| Compound | Space group | Method | Root-mean-square displacement of manganese along the c axis at 298 K [Å] | Mn RMS displacement ⊥ c at 298 K [Å] | Root-mean-square displacement of hafnium along the c axis at 298 K [Å] | Hf RMS displacement ⊥ c at 298 K [Å] | Root-mean-square displacement of sulfur along the c axis at 298 K [Å] | S RMS displacement ⊥ c at 298 K [Å] |
|---|---|---|---|---|---|---|---|---|
| MnHf(SO4)3 | R3c | r2SCAN+U | 0.098 | 0.103 | 0.072 | 0.079 | 0.090 | 0.097 |